Computed values

When Ir1 Mo1(10$\bar{1}$0) surface (R$\bar{3}$m, #166) (t$_{film}$ = 5.5 Å) is calculated with MACE-MPA-0 (machine-learned potential), the surface energy is 2.5 J/m².
We ran DFT (PBEsol) on zinc on the gold site (Zn$_\text{Au}$) in purple plague (AuAl$_{2}$) (substituted fraction x = 1/16) (remark: doubtful) and found that its density of states within about 0.4 eV of the Fermi level is 0.320 states/eV per atom.
When C14 Laves phase CaLi$_{2}$(10$\bar{1}$0) surface (t$_{film}$ = 15.9 Å) is calculated with DFT (PBEsol), the surface energy is 0.6 J/m².
We ran DFT (PBEsol) on Al1 Ga1 Li2 O4 (C222$_{1}$, #20) and found that its energy of formation is -2.4 eV per atom.